{"compound": "AlAs2Ga3P2", "space_group": "Cm", "method": "DFT (PBEsol)", "atomic volume [Å3/atom]": 21}
{"compound": "B4Mn2W", "space_group": "Immm", "method": "MS-PBEl", "net spin moment [μB/atom]": 0.5}